First-principles data

1. InGaAl₂O₆ in Cm, #8, neutral indium antisite on the aluminum site (6-fold site), pure-element reservoirs, 30-atom supercell: WC (remark: doubtful: it includes the strain energy of another functional's geometry) E_form 3.36 eV
2. In₃PSb₂ in P3m1, #156, neutral antimony-site vacancy (site 1 of 2), pure-element reservoirs, 24-atom supercell: DFT-PBEsol (remark: doubtful: it includes the strain energy of another functional's geometry) E_form 2.31 eV
3. Hg2AsI in R3m, neutral Hg-on-I antisite, 28-atom cell, from the pure elements: PET-OMat-S (machine-learned potential) E_form 1.48 eV
4. rock-salt YN in Fm-3m, neutral Cu interstitial, 32-atom cell, N-rich: DFT-PBE E_form 4.48 eV
5. HfTiN in Cmmm, #65, neutral titanium-site vacancy, pure-element reservoirs, 24-atom supercell: SevenNet-l3i5 (machine-learned potential) E_form 2.54 eV
6. ordered Sn₀.₃Ge₀.₄Si₀.₃ in P1, #1, neutral tin antisite on the germanium site (next to 2 Ge, 1 Si and 1 Sn), pure-element reservoirs, 30-atom supercell: DFT-PBEsol E_form 0.14 eV
7. TiS in P6̄m2, #187, neutral titanium antisite on the sulfur site, 36-atom supercell, Ti-rich conditions: DFT-PBE (remark: doubtful: it includes the strain energy of another functional's geometry) E_form 2.95 eV
8. ordered Ta₀.₅Nb₀.₅Al₃ in C2/m, #12, neutral niobium antisite on the aluminum site (next to 8 Al, 3 Nb and 1 Ta), pure-element reservoirs, 24-atom supercell: PET-OMat-S (machine-learned potential) E_form 1.36 eV
9. Pt2Mo-type VNi₂ in Immm, #71, neutral nickel-site vacancy, 27-atom supercell, Ni-rich conditions: PET-OMat-S (machine-learned potential) E_form 2.04 eV
10. GaN, neutral gallium-site vacancy, 36-atom supercell, N-rich conditions: DFT-PBEsol (remark: doubtful) E_form 6.45 eV
11. PbGe3Te4 in Cm, neutral Pb-on-Te antisite (site 2 of 3), 24-atom cell, from the pure elements: AM05 (remark: doubtful: it includes the strain energy of another functional's geometry) E_form 1.62 eV
12. V6HgGe in Pm-3, neutral Hg-on-Ge antisite, 32-atom cell, from the pure elements: DFT-PBEsol E_form 1.65 eV